According to hybrid DFT (HSE06), an O vacancy with 2 La in place of 2 Hf beside it near the interface of amorphous HfO2 on amorphous InGaZnO4 (0.0 Å into the amorphous HfO2 from interface 1) (remark: one site in one model; includes a wider rearrangement of the stack; a lower structure may be missing; a hybrid's energy for a metal is a doubtful reference; not checked against measurements) has a passivation reaction energy (negative if exothermic) exchanging atoms with double hcp La and hcp Hf (Fermi level at mid-gap of amorphous InGaZnO4) of 4.02 eV.